At the LDA level, GaGeO3 (P-31m) (remark: doubtful: it includes the strain energy of another functional's geometry) shows an enthalpy of formation of -1.95 eV/atom.